We ran PBE0-D3(BJ)/SMD//B3LYP-D4 on the aqueous-phase scission of the Si-O linkage by HF2⁻ in the Si(CH3)(OH)2-OH cluster representing an organosilicate low-κ dielectric (with 3 extra explicit water molecules and 1 M etchant, via an associative route) (remark: this method missed its lab check) and found that its maximum Gibbs energy rise from the reactants or any minimum to a later transition state at 25 °C is 68.1 kJ/mol and its log10(k_Eyring/s⁻¹) per bond at 25 °C with 1 mol/L etchant is 0.9.

When SiH2N(CH3)2* → SiHN(CH3)2* + H* on the Si-terminated CoSi2(111) surface is calculated with rev-vdW-DF2 (remark: not checked against measurements), the surface reaction energy ΔE, each adsorbate in its own cell is 0.05 eV.

We ran rev-vdW-DF2 on the band of the symmetric C-H stretch of CH3 bonded to O (2 modes per cell) at the reacting site after the step O-H* + SiPh(OMe)3 → O-SiPh(OMe)2* + MeOH on α-cristobalite SiO2(101) with a single-silanol density of 4.9 nm⁻² (A_cell = 1.6 nm²) (remark: the product may have lower forms) and found that its average length of the stretching bonds is 1.101 angstrom.

We ran PW6B95-D3(BJ)//ωB97X-D3(BJ) (ωB97X-V for some structures) on the gas-phase reaction MoOCl4 + Si(OH)(OSiH3)3 → Mo(OSi(OSiH3)3)(OH)Cl4 (second reactant: a molecular model of a lone silanol; surface modeled: silica) (remark: not checked against measurements) and found that its enthalpy of activation at 298 K (singlet pathway, from separated reactants) is 78.0 kJ/mol.

When lithium substituting for zirconium in monoclinic zirconia [P21/c] is calculated with HSE06, the Li–O nearest-neighbour bond length for charge +1 is 1.92 angstrom, the magnitude of the Li displacement from its lattice site for defect charge +1 is 0.79 angstrom, the Li–O nearest-neighbour bond length for charge -1 is 1.95 angstrom, the magnitude of the Li displacement from its lattice site for defect charge -1 is 0.35 angstrom, the Li–O nearest-neighbour bond length for charge -3 is 1.94 angstrom and the magnitude of the Li displacement from its lattice site for defect charge -3 is 0.24 angstrom.

When the Ti_Hf substitution in the Ti3AlC(001)/amorphous HfO2/Ti3AlC(001) sandwich (N = 7.2×10¹³ cm⁻², 2.2 Å from the electrode's outermost plane at interface 1, site with 1 Al and 5 O bonds) is calculated with PBEsol (remark: one site in one model; includes a wider rearrangement of the stack; the oxide holds a little charge at the Fermi level; only its sign was checked against measurements), the shift in electron barrier height (positive if the EWF increases) is 0.15 eV.

We ran r²SCAN-D4//PBE0-D3(BJ) on the gas-phase reaction In(OtBu)3 + NH3 → In(NH2)(OtBu)2 + tBuOH (remark: not checked against measurements; the saddle lies below the separated products; the reactants first form a complex; the barrier from the reactants' complex may be much higher) and found that its enthalpy of activation at 298 K (one step, relative to separated reactants) is -43.5 kJ/mol.

We ran ωB97M-V/SMD//B3LYP-D4 with no outer waters on the aqueous conversion of [Ga(NH3)2(OH)(H2O)3]²⁺ (octahedral, singlet) to [Ga(NH3)2(OH)(H2O)]²⁺ (tetrahedral, singlet) (balanced by liquid water) (remark: not checked against measurements) and found that its change in standard Gibbs free energy at 25 °C is 15.8 kJ/mol.

When single Pt atom on suspended single-layer 1T-PtS2 with one V_S in the top face is calculated with RPBE on r²SCAN+rVV10 geometries (remark: the same calculation in r2SCAN+rVV10 missed its lab check), the E_ads at the most favorable site, referenced to the isolated atom, positive for binding is 4.48 eV, the saddle-point energy for passing through, measured from the free-atom limit is -0.77 eV, the energy relative to an adatom on the pristine sheet at its deepest site is -1.96 eV and the transition-state energy of through-layer migration, adatom on the pristine layer as reference is 1.76 eV.

When an O atom (bonded to 3 In and 1 Zn; 2.23 Å from the defect) at an O vacancy holding two H (charge 0; as two H on metals; the missing O was bonded to 3 In and 1 Zn; nearest metals In at 2.1 Å, Zn at 2.3 Å, In at 2.5 Å, In at 2.6 Å and Zn at 3.4 Å) in amorphous mixed oxide of indium, gallium and zinc in the atomic proportions 1:1:2 is calculated with r2SCAN (remark: such values missed their lab check; a learned potential made the glass; includes a lasting rearrangement of the glass), the nuclear quadrupole coupling constant C_Q of ¹⁷O is 2.41 MHz and the quadrupole asymmetry parameter η is 0.82.

When Ba-substituted anatase TiO2 with 1 Ba on the Ti sublattice and 1 vacancy on the O sublattice per 12 f.u. (most stable configuration found, cell and ions fully relaxed, P1 symmetry, ideal anatase axes (a ≤ b), single-domain response at fixed strain, T = 0 K) is calculated with LDA (remark: the same calculation in r2SCAN+rVV10 missed its lab check; the anatase cell is partly reconstructed; the cell is polar, so this may be a frozen ferroelectric's response), the orientationally averaged static dielectric constant is 35.5, the static dielectric constant along a is 39.1, the ε_b(0) is 41.1 and the c-axis static dielectric constant is 26.4.

When a substitutional platinum atom adjacent to an interstitial hydrogen atom in diamond cubic silicon (charge 0, spin 1/2, about Cs symmetry, nucleus: Si with 3 Si at 2.33 to 2.38 Å, 1 H at 2.35 Å and 1 Pt at 2.37 Å, 2.37 Å from the atom with the most spin, mean of 2 alike) is calculated with PBEsol on HSE06 geometries, the site spin magnetisation (Voronoi-cell integration) is 0.124 electrons.

We ran HSE06 on r²SCAN geometries on an O atom (bonded to 2 In and 2 Zn; 3.06 Å from the defect) at an O vacancy holding one H (charge +1; as H on metal; the missing O was bonded to 3 In and 1 Ga; nearest metals In at 2.0 Å, In at 2.2 Å, In at 2.3 Å, Ga at 2.8 Å and Zn at 3.2 Å) in amorphous mixed oxide of indium, gallium and zinc in the atomic proportions 3:1:2 (remark: such values missed their lab check; a learned potential made the glass) and found that its nuclear quadrupole coupling constant C_Q of ¹⁷O is 1.69 MHz.

When C2H4(ads) → CH2CH(ads) + H(ads) on RhAl(110) with mixed Al/Rh termination is calculated with optB88-vdW//rev-vdW-DF2 (remark: not checked against measurements), the surface reaction energy ΔE, each adsorbate in its own cell is 0.37 eV.

We ran RPBE//rev-vdW-DF2 on the reaction Ni(CH2CHCH2)* → Ni(CH2CHCH)* + H* on Ni-terminated δ-Ni2Si(100) (axes b < a < c) (remark: this method puts whole depositions too far uphill) and found that its surface reaction energy ΔE, each adsorbate in its own cell is 0.59 eV.

When gaseous MgH(NHMe) (name: hydrido(methylamido)magnesium) is calculated with ωB97M-V//ωB97X-D3(BJ), the Mg 3s weight in the excess-electron MO of the relaxed anion is 40 %, the H 1s weight in the excess-electron MO of the relaxed anion is 13 %, the excess-electron orbital weight outside the occupied free-atom shells (relaxed anion) is 43 % and the r.m.s. radius of the attached electron's orbital in the geometry-optimised anion is 2.8 angstrom.

We ran optB88-vdW//rev-vdW-DF2 on an adlayer of NiCp on Al/Ni-terminated NiAl(110) (lateral cell area: 1.64 nm²) (remark: not checked against measurements) and found that its average formation energy per adsorbate at a coverage of 0.6 nm⁻², relative to bulk Ni and gas-phase CH4 and H2 is 4.95 eV, its average formation energy per adsorbate at a coverage of 1.2 nm⁻², relative to bulk Ni and gas-phase CH4 and H2 is 4.96 eV, its average formation energy per adsorbate at a coverage of 1.8 nm⁻², relative to bulk Ni and gas-phase CH4 and H2 is 4.97 eV, its average formation energy per adsorbate at a coverage of 2.4 nm⁻², relative to bulk Ni and gas-phase CH4 and H2 is 4.97 eV, its average formation energy per adsorbate at a coverage of 3.0 nm⁻², relative to bulk Ni and gas-phase CH4 and H2 is 5.10 eV and its average formation energy per adsorbate at a coverage of 3.7 nm⁻², relative to bulk Ni and gas-phase CH4 and H2 is 5.28 eV.

When wurtzite AlN with Ca on 16.7% of the cation sites and Ti on 16.7% of the cation sites ((0001) film at -2% biaxial strain, one quasi-random Al32Ca8Ti8N48 cell) is calculated with LDA (remark: not checked against measurements), the lattice constant a is 3.164 angstrom and the unit-cell dimension along the c axis is 5.142 angstrom.

We ran HSE06//r²SCAN+rVV10 on the removal of one surface atom as HfCl4(g) on rearranged form of bare monoclinic HfO2(001), after adsorbing 11.4 HCl per nm² (1.05 nm² cell) (remark: not checked against measurements; a rebuilt layer, which a real surface needn't reach; an upper bound) and found that its energy cost of removal at the easiest site found, with any ligands abstracted from the surface is 1.32 eV.

We ran optB88-vdW//rev-vdW-DF2 on the elementary step AlH(acac)* → AlH* + acac* over the Ru(0001) slab (acac: acetylacetonate) (remark: the same calculation in rev-vdW-DF2 missed its lab check) and found that its activation energy (E_a) relative to the adsorbed reactant state is 1.46 eV.

We ran PBEsol on the Ru vacancy on the Al/Ru-terminated (211) surface of CsCl-type RuAl (ideal truncation of the bulk crystal) (remark: not checked against measurements; this ideal face wouldn't be stable in equilibrium; uses lower magnetic states in which it wasn't relaxed) and found that its effective formation energy with chemical potentials set by the stoichiometric bulk crystal at 300 °C is -0.52 eV.

When one added water molecule (whole or as two hydroxyls) in amorphous In-Ga oxide (In:Ga = 3:1) (at a site beside a void where it rests at charge 0 as two hydroxyls, with O bonded to Ga at 1.85 Å, In at 2.14 Å, and O bonded to In at 2.13 Å, In at 2.63 Å, Fermi level at the conduction band minimum, against water vapour) is calculated with HSE06 (relaxed in HSE06) (remark: a learned potential made the glass; not checked against measurements, and a related check on crystals missed; without dispersion; one site in one model), the E_f (q = 0) is -0.84 eV.

We ran LDA on calcium-doped ZrO2, monoclinic P21/c polymorph, 6.25% cation-site substitution, 3.12% of O sites vacant as compensation (fully relaxed, single Zr30Ca2O62 SQS) (remark: not checked against measurements) and found that its shortest pseudocubic lattice parameter is 5.119 angstrom, its middle pseudocubic lattice parameter is 5.155 angstrom and its pseudocubic long-axis length is 5.276 angstrom.

We ran LDA on wurtzite-type AlN with lanthanum substituted on 8.33% of the cation sites ((0001) film, -2% biaxial strain, one Al44La4N48 SQS, lowest-barrier unconstrained switching path found, 48 f.u.) (remark: not checked against measurements) and found that its activation barrier for ferroelectric switching is 55.7 meV per formula unit.

When tetragonal Y2CoGa8 [P4/mmm] (crystal structure from r2SCAN) is calculated with HSE06 + Boltzmann transport with a constant mean free path (remark: the same calculation in r2SCAN missed its lab check; so anisotropic that a polycrystal's value can lie far from the mean), the n_H(295 K) from the magnitude of the mean Hall coefficient is 1.97 ×10²² cm⁻³ and the Hall mobility μ_H at 295 K per nanometer of mean free path is 2.21 cm2/V·s.

We ran r²SCAN+rVV10 on (Zn, F) co-doped rutile TiO2 with 1 Zn replacing Ti and 2 F replacing O in 8 formula units (lowest-energy configuration found, zero stress, space group C2/m, axes of the ideal rutile cell with a ≤ b) (remark: this method missed its lab check; undoped rutile TiO2 comes out much too soft) and found that its polar soft-mode frequency ω_SM along a is 74 cm^-1, its soft-mode frequency along the b axis is 74 cm^-1, its soft-mode frequency along the c axis is 121 cm^-1, its soft-mode fraction of the ionic dielectric constant along a is 0.52, its soft-mode dielectric strength normalised to the sum over all polar phonons (E ∥ b) is 0.52 and its ratio of the soft-mode dielectric strength to the ionic permittivity along c is 0.10.

We ran HSE06-D3(BJ)//r²SCAN+rVV10 on the reaction NH3(g) + C2H5* → NH2* + C2H6(g) (exchange with a surface group; the molecule's H atom bonds to the surface group's C atom, and the rest of the molecule stays on the surface) at a surface Ga atom on otherwise unpassivated GaN(11-20) surface (H adsorbed on a neighbouring N atom, 1.14 nm² slab cell) (remark: not checked against measurements) and found that its transition-state energy relative to the adsorbed state is 1.89 eV, its relative energy of the transition state (zero = separated reactants) is 0.43 eV and its reverse barrier from the adsorbed products is 1.30 eV.

We ran HISS on interstitial hydrogen in amorphous indium gallium zinc oxide (In:Ga:Zn = 5:1:6) (162-atom cell, configuration 2, Fermi energy at the conduction band edge, ½H2 reference) (remark: a learned potential made the glass; the activation energy is too high, to judge by measurements) and found that its formation plus migration energy for long-range diffusion, from the lowest-energy site, charge state +1 is 0.26 eV.

When interstitial Na at the stacking fault (4,1) on (0001) in SiC [P63mc] (4H polytype, Zhdanov numbers counted towards the Si face, charge +1, relative to its lowest site in the bulk on the polar fault's lower-energy side) is calculated with HSE06 on r²SCAN geometries (VASP) (remark: not checked against measurements; uncertain by about 0.005 eV from the potential step across the fault), the site energy at 0.9 Å from the fault center toward the anion face, next to 4 C is 1.457 eV and the relative defect energy ΔE at a site with 3 carbon and 3 silicon neighbours, 3.7 Å from the fault mid-plane on the cation-face side is 0.121 eV.

We ran r²SCAN+rVV10 on polar orthorhombic HfO2 with Sn substituting for 6.25% of the cations (fully relaxed, one Hf30Sn2O64 special quasirandom structure (SQS), single-domain, x_1 along the long axis and x_3 along P, with P referenced to fluorite) and found that its clamped-ion e33 is 0.60 C/m2, its internal-strain contribution to the piezoelectric constant e33 is -2.21 C/m2 and its clamped-ion elastic stiffness C33 is 453 GPa.

We ran B3LYP-D4/C-PCM on the Si(NHSiH3)(NH2)2-NHSiH3 + HF reaction in water (Si–N bond breaking, silicon nitride cluster model) (with 3 extra explicit water molecules and 1 M etchant, via an associative route) (remark: this method missed its lab check; probably overstates the barrier, as another protonated group would leave first; ωB97M-V's Si-N barriers are far below those from measured etch rates) and found that its G(top) − G(bottom) at 25 °C for the two points that set the ωB97M-V barrier is 58.5 kJ/mol.

When the metal atom (of those within 4 Å) whose 1s level changes most at an O vacancy (charge +2) in amorphous InGaO_x (In/Ga = 2/1) is calculated with r²SCAN ΔSCF (remark: not checked against measurements; a learned potential made the glass; some sites aren't minima in HSE06; some sites include a lasting rearrangement of the glass), the intersite spread in the chemical shift of the Ga 2p photoelectron binding energy (1σ, restricted to the 4 sites where that atom is Ga) is 0.35 eV.